DFT results

crystal  system  theory  remark  diagonal component of the surface stress tensor along the 5.22 Å cell edge (tension positive) [N/m]  surface stress ⊥ 5.22 Å cell edge (+ tensile, − compressive) [N/m]  shear surface stress along the 5.22 Å cell edge (absolute value) [N/m]
free-standing (011) slab of polar orthorhombic (Pca21) HfO2 with 8 cation layers  37 Å² surface cell with 1 N on the positive face and 1 F on the negative, each in place of one O, polar along [001]  r²SCAN+rVV10  not checked against measurements  -0.43  4.42  0.22